## splitting of CHCHCCHCHCHCCH* into co-products CHCCHCHCHCCH* and CH* on the (100) face of rhodium
r²SCAN+rVV10//rev-vdW-DF2 results
remark: the same calculation in rev-vdW-DF2 missed its lab check
Ea from the adsorbed reactant: 1.18 eV

## tellurobismuthite (bismuth telluride), potassium interstitial (K_{i})
DD-RSH-CAM + a hydrogenic model with r²SCAN's band mass results
remark: a lower state may be missing; spin-orbit coupling matters here, and is left out; this method missed its lab check
(+1/0) CTL above the VBM: 0.70 eV
(+1/0) CTL below the CBM: 0.00 eV

## aqueous cleavage of the Si-O bond of Si(OH)2-O in the ring Si(OH)2O(Si(OH)2O) (a cluster model of strained SiO2) by HF with H3O⁺, 3 further explicit waters, etchant at 1 mol/L, its parts already together, associative path
ωB97M-V/SMD//B3LYP-D4 results
remark: this method missed its lab check
ΔG of the adduct intermediate with respect to the separate reactants at 25 °C: -10.2 kJ/mol

## AlClF2/NiAl(100) (Al-terminated)
optB88-vdW//rev-vdW-DF2 results
remark: the same calculation in rev-vdW-DF2 missed its lab check on binding energies
ΔG_ads (harmonic approximation, 200 °C, 10 Pa): -1.49 eV
ΔG_ads (harmonic approximation, 300 °C, 10 Pa): -1.23 eV
ΔG_ads (harmonic approximation, 400 °C, 10 Pa): -0.97 eV